| compound | symmetry | system | functional | remark | result |
|---|---|---|---|---|---|
| Mg$_{2}$C$_{3}$(001) surface | Pnnm, No. 58 | thickness t = 9.3 Å | HSE | - | CBM depth below vacuum 2.28 eV |
| Rb$_{2}$Te$_{5}$(110) surface | C2/m, No. 12 | thickness t = 13.5 Å | sX-LDA | doubtful: it includes the strain energy of another functional's geometry | surface energy γ 0.17 J m⁻² |
| CaMgBi | - | (100)-oriented slab, thickness: approx. 9 Å, indexing: ordered cell | PBEsol+D3(BJ) | - | electron work function 3.66 eV |
| Cd$_{2}$Zn$_{2}$S$_{3}$Se | Cm, No. 8 | - | MACE-MPA-0 (machine-learned potential) | - | bulk modulus 55 GPa |
| NbMoN | P4/nmm | neutral Nb vacancy, 24-atom cell | r²SCAN | - | average outward relaxation of the first-neighbor shell around the defect 0.079 Å; greatest distance moved by any host atom 0.088 Å |
| NbRh$_{5}$ | - | (100)-oriented slab, ~8 Å thick, outermost Nb replaced by Hf | rev-vdW-DF2 | - | computed energy band gap 0.00 eV |
| β-PdCu | - | rhenium incorporated on the copper sublattice, 1/16 substitution | r2SCAN+SOC | doubtful: it includes the strain energy of another functional's geometry | energy of substitution 1.20 eV |
| YPtSi | Pnma, No. 62 | neutral platinum vacancy, 24-atom host supercell, chemical potentials taken from the elemental phases | HSE | doubtful: it includes the strain energy of another functional's geometry | energy of formation 3.49 eV |
| ilmenite-type ZnTiO3 | R-3 | Re substituting for Ti, 1 in 8 | HSE | - | lattice parameter a 5.083 Å; c-axis lattice parameter 13.96 Å; mean distance between the dopant and its 6 nearest neighbours 2.020 Å; relative change in volume per atom 0.950 % |
| LaRu$_{2}$AlO$_{6}$(110) surface | Pmn2$_{1}$, No. 31 | thickness t = 8.9 Å | GGA-PBEsol | - | average DOS within approximately ±0.2 eV of the Fermi level 0.497 states/eV per atom |
| RuRhPt$_{2}$Al$_{4}$ | P4mm, No. 99 | - | DFT-LDA | - | average DOS within approximately ±0.4 eV of the Fermi level 0.294 states/eV per atom |
| V$_{4}$Pt$_{5}$Au(101) surface | P4/mmm, No. 123 | thickness t = 10.7 Å | r²SCAN | doubtful | surface energy γ 2.22 J m⁻² |
| Sr$_{2}$ZrO$_{4}$ | Pbam, No. 55 | - | HSE | - | lattice parameter a 6.036 Å; lattice parameter b 10.26 Å; c-axis lattice parameter 3.370 Å |
| BaScCuSe$_{3}$ | P2$_{1}$/m, No. 11 | - | GGA-PBEsol | without LO-TO splitting | highest Γ-point phonon frequency 260 cm-1 |
| LaPd$_{2}$Au | Pmma, No. 51 | - | GGA-PBEsol | - | frequency of the lowest Γ-point optical mode (negative values denote imaginary frequencies) 27.48 cm-1 |
| In$_{2}$Al$_{4}$P$_{5}$As | P3m1, No. 156 | neutral arsenic-on-phosphorus antisite (site 4 of 5), supercell size: 48 atoms | r2SCAN0 | - | computed width of the largest electronic gap close to E$_{F}$ 2.952 eV; computed HOMO-LUMO gap 2.952 eV |